Simulation summary

Calculations on MnVInB2 (space group C2/m, no. 12) with DFT (PBEsol) yield an atomic volume of 10.7 Å3/atom.
With GFN1-xTB (tight binding), we obtain for SnGeSi14 (space group Amm2, no. 38) an atomic volume of 22.6 Å3/atom.
Calculations on Li2In2TaNb3N8 (space group C222, no. 21) with DFT (PBEsol) yield an atomic volume of 10.6 Å3/atom.
With rev-vdW-DF2, we obtain for B2NP (space group P3m1, no. 156) an atomic volume of 8.8 Å3/atom.